First-principles data

| Compound | Symmetry | Case | Method | Result |
|---|---|---|---|---|
| LaPtO3 | Pbcm | absolute temperature 600 K | r²SCAN | a-axis lattice thermal conductivity 1.8 W/mK; lattice thermal conductivity along the b axis 2.1 W/mK; lattice thermal conductivity along the c axis 3.6 W/mK |
| MgNi3F8 | R-3m | absolute temperature 300 K | r²SCAN+U+rVV10 | lattice contribution to the thermal conductivity 13 W/mK; kL (no isotope scattering) 14 W/mK; lattice thermal conductivity including grain-boundary scattering (100 nm grains) 9.9 W/mK; thermal diffusivity of the lattice 4.4 mm²/s; CV 3.06 MJ/(m³ K); anharmonic linewidth/frequency (heat-capacity-weighted, %) 1.4 |
| NiPS3 | R-3 | absolute temperature 600 K | r²SCAN+rVV10 | lattice contribution to the thermal conductivity 4.2 W/mK; kL (no isotope scattering) 4.3 W/mK; lattice thermal conductivity including grain-boundary scattering (100 nm grains) 3.2 W/mK; thermal diffusivity of the lattice 2.0 mm²/s; CV 2.14 MJ/(m³ K); anharmonic linewidth/frequency (heat-capacity-weighted, %) 2.7 |
| MgIn2GeN4 | I-42m | at 300 K | r²SCAN | lattice contribution to the thermal conductivity 62 W/mK; kL (no isotope scattering) 65 W/mK; lattice thermal conductivity including grain-boundary scattering (100 nm grains) 19 W/mK; thermal diffusivity of the lattice 28 mm²/s; CV 2.24 MJ/(m³ K); anharmonic linewidth/frequency (heat-capacity-weighted, %) 0.39 |